First-principles data

[DFT-LDA] Li4Mn3NiO8 [R-3m] (remark: not the ground state): E_f = -2.07 eV per atom
[DFT-LDA] Ga2SeTe2 [R-3m]: E_f = -0.24 eV per atom
[DFT (PBE)] L12 PtNi3 [#221]: E_f = -0.07 eV per atom
[MACE-MPA-0 (machine-learned potential)] La2NiMnS6 [#225]: E_f = -1.14 eV per atom
[r2SCAN+rVV10] ReSeTe [#164] (remark: doubtful: it includes the strain energy of another functional's geometry): E_f = 0.08 eV per atom
[MACE-MPA-0 (machine-learned potential)] MnCuAg2 [#123] (remark: not the ground state): E_f = 0.18 eV per atom
[SevenNet-l3i5 (machine-learned potential)] ScIn2AlO6 [#146]: E_f = -2.37 eV per atom
[DFT (PBEsol)] SnSi2CGe2 [#119]: E_f = 0.41 eV per atom
[DFT (PBEsol)] BaLaTi2O6 [Fm-3m] (remark: doubtful: it includes the strain energy of another functional's geometry): E_f = -3.29 eV per atom
[r2SCAN meta-GGA] InSe [#140]: E_f = -0.56 eV per atom [experiment: InSe (rhombohedral, R3m): formation enthalpy -118 kJ/mol, or -0.6115 eV/atom (298 K)]
[PET-OMat-S (machine-learned potential)] HfTa2Si6 [#21]: E_f = -0.45 eV per atom
[r2SCAN meta-GGA] Ga5BP6 [Cm]: E_f = -0.44 eV per atom
[DFT (PBEsol)] NbCu2 [P6422] (remark: doubtful: it includes the strain energy of another functional's geometry): E_f = 0.25 eV per atom
[PBE+U] EuFeCo3C [#191]: E_f = 0.04 eV per atom
[DFT (PBEsol)] HgInS2 [#194]: E_f = -0.33 eV per atom
[DFT-LDA] ScAlN2 [#166] (remark: doubtful: it includes the strain energy of another functional's geometry): E_f = -2.13 eV per atom
[DFT-LDA] TiMoRu2N2 [#99]: E_f = -0.08 eV per atom
[MACE-MPA-0 (machine-learned potential)] Li2TaNbO6 [R-3]: E_f = -2.74 eV per atom
[PET-OMat-S (machine-learned potential)] TiMnSi2 [#31]: E_f = -0.52 eV per atom
[DFT-LDA] Sn3Se2O4 [#5] (remark: doubtful: it includes the strain energy of another functional's geometry): E_f = -1.05 eV per atom
[DFT (PBE)] AgTaO3 [#167] (remark: doubtful: it includes the strain energy of another functional's geometry): E_f = -1.97 eV per atom
[DFT (PBEsol)] RuCoPtNi [Pmmm]: E_f = 0.10 eV per atom
[SCAN] TaNbN2 [#7] (remark: doubtful: it includes the strain energy of another functional's geometry): E_f = -1.23 eV per atom
[DFT (PBEsol)] Cd5HgZn2Se8 [#156] (remark: doubtful: it includes the strain energy of another functional's geometry): E_f = -0.50 eV per atom
[DFT (PBE)] Si3C2Ge [#156]: E_f = 0.20 eV per atom
[DFT-LDA] Zn2SSe [#156]: E_f = -0.80 eV per atom
[optB88-vdW] SnMoTe4 [#10]: E_f = -0.05 eV per atom
[PET-OMat-S (machine-learned potential)] W3Mn [R-3m]: E_f = 0.10 eV per atom
[r2SCAN meta-GGA] ZnGa2PbO6 [#187]: E_f = -1.20 eV per atom
[DFT-LDA] TiNbCr2C2 [#99] (remark: doubtful: it includes the strain energy of another functional's geometry): E_f = -0.52 eV per atom
[MACE-MPA-0 (machine-learned potential)] SrTi2ZrO6 [#123]: E_f = -2.93 eV per atom
[DFT (PBE)] Sb4Se3Te3 [C2] (remark: doubtful: it includes the strain energy of another functional's geometry): E_f = -0.07 eV per atom